Computed values

Compound & System & Functional & Remark & Result \\
\hline
NiGe(001)/Ge(001) interface with N substituted for Ge & 1.03 × 10¹⁴ atoms per square centimeter & r²SCAN & another sort of site lies lower; the contact is strongly strained; an idealized interface; this method failed its lab check & E(X_Ni, interface) − E(X, main interface site) -0.17 eV; energy at the Ni site in bulk NiGe relative to the main interface site 0.84 eV; energy at the Ge site in bulk NiGe relative to the main interface site 2.20 eV \\
TiC(111)/4H-SiC(0001) interface with Co substituted for Ti & 3.05 × 10¹⁴ atoms per square centimeter & r²SCAN & a lone dopant may differ; an idealized interface; this method failed its lab check on Si and Ge & site energy w.r.t. the main interface site (substituting for Ti, 1st TiC atomic layer) 0.00 eV; energy at the Ti site in bulk TiC relative to the main interface site 1.89 eV \\
As substituting for Si at the Si(110)/SiO2 interface (graded model) & 1.59 × 10¹⁴ atoms per square centimeter & HSE06 & another sort of site lies lower; a nearly equal site gives another shift; energies inside the oxide are probably several eV too high; an idealized interface; this method failed its lab check & energy change on moving the impurity from the main interface site to a substitutional site in the silicon interior -0.03 eV; substitutional impurity energy in the second atomic plane of silicon, referenced to the principal interface site 0.00 eV; E(X_O, interface) − E(X, main interface site) -0.16 eV; energy at the Si site in bulk SiO2 relative to the main interface site 6.24 eV \\
Ga in place of Si at the interface of NiSi2(001) on Si(001) & 1.69×10¹⁴ per cm² & r²SCAN & an idealized interface; this method failed its lab check & energy at the Si site in bulk NiSi2 relative to the main interface site -0.22 eV \\